{"compound": "Al4GaN4As", "space_group": "I-4m2", "method": "WC", "average DOS within approximately ±0.2 eV of the Fermi level [states/eV per atom]": 0.113}
{"compound": "trigonal V2C", "space_group": "P-3m1, No. 164", "method": "GGA-PBEsol", "remark": "doubtful", "mean Fermi velocity ⟨vF⟩ [10⁵ m/s]": 1.992}
{"compound": "rhombohedral Mg3IrO6", "space_group": "R-3, No. 148", "system": "under biaxial strain of +2% in the (0001) plane, other dimensions fixed", "method": "OFR2", "average DOS within approximately ±0.4 eV of the Fermi level [states/eV per atom]": 0.634}
{"compound": "monoclinic MgV2P2O10", "space_group": "C2/m, No. 12", "system": "-1% [010] uniaxial strain", "method": "HSE", "net magnetic moment μ [Bohr magnetons per atom]": 0.1}
{"compound": "monoclinic Mg2Ni2Si3", "space_group": "C2/m, No. 12", "method": "r²SCAN", "min. Si–1NN distance [angstrom]": 2.297, "maximum distance from Si to its first-shell neighbors [angstrom]": 2.981}
{"compound": "orthorhombic TiMo2TaTe8", "space_group": "Pmm2, No. 25", "method": "vdW-DF2", "average DOS within approximately ±0.4 eV of the Fermi level [states/eV per atom]": 0.656}
{"compound": "monoclinic Ti6C5N", "space_group": "C2/m, No. 12", "method": "GGA-PBEsol", "cell volume per atom [Å3/atom]": 10}
{"compound": "rhombohedral Cd5Be3Se6Te2", "space_group": "R3m, No. 160", "method": "PET-MAD-S 1.6 (machine-learned potential)", "lowest zone-center optical phonon frequency (negative if imaginary) [cm^-1]": 16.97}